When the (0001) WC-type HfS surface [P-6m2] is calculated with r²SCAN, the work function Φ is 5.02 eV.